Computed values

YSc₂InN₄ in R3m, neutral Y vacancy defect, supercell size: 32 atoms, reference: pure elements / PBE+rVV10L (remark: doubtful: it includes the strain energy of another functional's geometry) / formation energy: 8.22 eV
TaW₃Se₈ in P6̄m2 / rev-vdW-DF2 (remark: doubtful) / electronic density of states near the Fermi level (within about 0.4 eV): 0.201 states/eV per atom
Al₂CS(112̄0) surface in R3m, 6.9 Å thick film / HSEsol / EA: 3.50 eV
Ga₂AlP₂As in P3m1 / LDA / calculated widest DOS gap near the Fermi level EF: 1.346 eV / calculated energy gap between occupied and unoccupied states: 1.346 eV
CdMnS₂ in Pmn2₁ / SevenNet-l3i5 (machine-learned potential) / mean atomic volume: 24.1 A^3/atom
MnHgTe₂ in R3m / PBEsol (remark: not the ground state) / mean Fermi speed: 2.717 10⁵ m/s / largest local spin magnetic moment μ_spin: 4.113 μ_B
Sn₃Si in Cm / r2SCAN / electronic density of states near the Fermi level (within about 0.4 eV): 0.076 states/eV per atom
Cu₂O (dicopper oxide) in Pn3̄m, neutral Cu vacancy defect, 24-atom host supercell / PBE / calculated widest DOS gap near the Fermi level EF: 0.585 eV / calculated energy gap between occupied and unoccupied states: 0.000 eV; vs observed: undoped Cu2O (Pn-3m): band gap = 2.17 eV (0 K, direct)
In₄AlP₂As₃ in R3m / PBE (remark: without LO-TO splitting) / maximum zone-center phonon frequency (no LO-TO splitting): 358 cm⁻¹
CdO (cadmium(II) oxide) in P4₂/mnm, (100) slab, 9.2 Å thick film / PBE+D3 / ionization energy: 5.53 eV
HgZnSSe(112̄0) surface in R3m, 8.1 Å thick film / HSE06@PBE / ionization energy: 6.33 eV
LaY3P4 in I4/mmm, neutral Y vacancy (site 2 of 2), 32-atom cell, from the pure elements / WC (remark: doubtful: it includes the strain energy of another functional's geometry) / formation energy: 7.35 eV